Computed values

Sb4S3Se3 (space group Pm); DFT-LDA (remark: doubtful: it includes the strain energy of another functional's geometry); ΔHf -0.30 eV per atom
GaAl₂AsSb₂ (space group Imm2), at 6 GPa; DFT (r2SCAN); lowest Γ-point phonon frequency excluding acoustic modes (imaginary reported as negative) 60.73 cm-1
CoCu (space group P3m1), -0.75% biaxial strain in the (0001) plane; WC; net spin moment 0.78 Bohr magnetons per atom
ordered W₀.₅Mo₀.₅S₂, sheet; DFT (PBEsol); lattice parameter along the a axis 3.144 angstrom; b 5.446 angstrom; ⟨dNN⟩ 2.394 angstrom; vertical height h between the lowest and highest atoms 3.126 angstrom; shortest bond length from Mo to its first coordination sphere 2.393 angstrom; longest Mo bond length in the first coordination shell 2.398 angstrom